Computed values

crystal	symmetry	system	theory	remark	result
amorphous In-Ga-Zn oxide (In:Ga:Zn = 2:1:3)	-	Zn atom (bonded to 4 O; 1.77 Å from the defect) at an O vacancy (charge +2; the missing O was bonded to 2 In and 2 Zn; nearest metals Zn at 1.8 Å, In at 2.6 Å, Zn at 2.6 Å, In at 2.7 Å and In at 3.4 Å)	LAK on r2SCAN geometries	such values missed their lab check; a learned potential made the glass; includes a lasting rearrangement of the glass	⁶⁷Zn C_Q 19.6 MHz
ZnO	-	Na_Zn-N_O pair, charge +2, spin 1, about C1 symmetry, nucleus: O with 4 Zn at 1.92 to 1.98 Å, 2.96 Å from the atom with the most spin	r2SCAN on HSE06 geometries	in a test radical the isotropic part was over 25% off the all-electron value	isotropic hyperfine interaction with the oxygen-17 nucleus -3.77 MHz; ¹⁷O anisotropic HFCC A_aniso (A∥ = A_iso + 2A_aniso) -1.75 MHz
GaAs	F-43m	Au dopant on the Ga sublattice at the As-core Lomer dislocation (pure edge), Burgers vector 1/2⟨110⟩, line along ⟨110⟩, glide plane (001), core structure: 5/7 ring, one defect per 16.0 Å of line	r2SCAN	not checked against measurements; the crystal between the cell's cores is strongly sheared	(+1/0) transition level above the bulk valence band maximum for the defect in bulk material 0.02 eV; (0/-1) transition level above the bulk valence band maximum for the defect in bulk material 0.27 eV; (-1/-2) transition level above the bulk valence band maximum for the defect in bulk material 0.57 eV
isolated Ru adatom at the A step of stepped Ru(0001), the step having a square microfacet and Sb in every third edge site	-	-	transition-state theory on r2SCAN+rVV10 with PBEsol's prefactor	this method missed its lab check on barriers; the adatom is metastable, as it's lower once it enters or rearranges the surface; the program warned about an electronic state; functionals disagree on its spin; the slab's magnetism may be an artefact; the added element's arrangement is assumed; the prefactor is assumed, and may be tenfold off	step-edge exchange rate per path for adatom descent at 25 °C 140000 s⁻¹; step-edge exchange rate per path for adatom descent at 100 °C 4.2e+06 s⁻¹; step-edge exchange rate per path for adatom descent at 250 °C 2e+08 s⁻¹; step-edge exchange rate per path for adatom descent at 400 °C 1.8e+09 s⁻¹
amorphous In-Ga-Zn-O (In:Ga:Zn = 3:2:1)	-	H atom (neighbours Ga at 1.62 Å (which has 4 O), In at 2.40 Å (5 O); nearest O at 2.51 and 2.51 Å) at an O vacancy holding one H (charge +1; as H on metal; the missing O was bonded to 2 In, 1 Ga and 1 Zn; nearest metals Ga at 1.8 Å, Zn at 2.1 Å, In at 2.2 Å, In at 2.5 Å and In at 3.4 Å)	r2SCAN	such values missed their lab check, which had only other elements; a learned potential made the glass	²H quadrupole coupling constant C_Q 0.065 MHz; ηQ 0.10
low-cristobalite SiO2(101) (single-silanol coverage: 4.9 nm⁻²)	-	band of the O-H stretch of hydrogen-bonded OH bonded to Si (the higher in wavenumber of 2 such; one mode per cell) at the reacting site after the step O-Hf(C5H5)(NMe2)2* → O-HfH(C5H5)(NMe2)* + MeN=CH2 (earlier: HfCp(NMe2)3 binds at O-H and loses NMe2 as HNMe2), supercell cross-section 1.6 nm²	rev-vdW-DF2	the product may have lower forms	average length of the stretching bonds 0.985 Å
O_i point defect near the interface of a-Al2O3 on a-In3GaZn2O8	-	3.6 Å into the amorphous Al2O3 from interface 1, bonded to 1 Al + 1 In + 1 O at charge +1, bonded to 3 Al at charge -2	HSE06	one site in one model; a metastable level; not converged with the cell's size; this method missed its lab check	ε(0/-1) − E_VBM, a-In3GaZn2O8 1.91 eV; Ec − E(0/-1), amorphous In3GaZn2O8 0.35 eV; ε(0/-1) − E_VBM, a-Al2O3 1.91 eV; Ec − E(0/-1), amorphous Al2O3 3.52 eV; ε(-1/-2) − E_VBM, a-In3GaZn2O8 1.67 eV; Ec − E(-1/-2), amorphous In3GaZn2O8 0.59 eV
gaseous ZnEt2(thf)	-	name: diethyl(tetrahydrofuran)zinc	binary-encounter-Bethe (BEB) theory on G0W0 levels//ωB97X-D3(BJ)	not checked against measurements	total electron-impact ionization cross section Q_ion(70 eV) 28.0 Å²; total electron-impact ionization cross section Q_ion(100 eV) 27.6 Å²; total electron-impact ionization cross section Q_ion(200 eV) 22.6 Å²; total electron-impact ionization cross section Q_ion(500 eV) 13.7 Å²; total electron-impact ionization cross section Q_ion(1000 eV) 8.50 Å²
the reaction (CH3)2NNH2* → CH3N(CH3)NH* + H* on Pt(111)	-	-	rev-vdW-DF2	-	transition-state N–H bond length for the bond being broken 1.64 Å; transition-state imaginary-mode wavenumber with immobile slab atoms, sign dropped 560 cm^-1; q_Bader(ads) at the TS 0.17 e; ZPE correction to the forward barrier -0.16 eV
hydroxylated α-Al2O3(0001) surface with 15.3 bridging OH groups per nm²	-	band of the antisymmetric deformation of CH3 bonded to C (2 modes per cell) at the reacting site after the step O-H* + Ru(EtCp)2 → O-Ru(EtCp)* + EtCpH, supercell cross-section 1.4 nm²	PBEsol	not checked against measurements; the product may have lower forms; rough, from few k-points	in-plane IR intensity per cell (x + y) 4.4 km/mol
substitutional niobium on an titanium site in a-Ti35Al15N50	-	site-averaged	PBEsol on r2SCAN geometries	not checked against measurements; a learned potential made the glass	substitutional formation energy referenced to bulk Nb and bulk Ti 1.18 eV
amorphous InGaO_x (In/Ga = 1/5)	-	Ga atom (neighbours O at 1.84, 1.92 and 2.02 Å; H at 1.58 Å; nearest metal Ga at 2.89 Å; 1.58 Å from the defect) at an O vacancy holding one H (charge -1; as H on metal; the missing O was bonded to 3 Ga; nearest metals Ga at 2.0 Å, Ga at 2.2 Å, Ga at 2.2 Å, Ga at 3.4 Å and In at 3.5 Å)	HSE06 on r2SCAN geometries	such values missed their lab check; a learned potential made the glass; it may ionize in a larger cell; metals trap two of the electrons, and in HSE06 such forms are almost never as stable as charge +1	⁷¹Ga C_Q 25.7 MHz; ηQ 0.42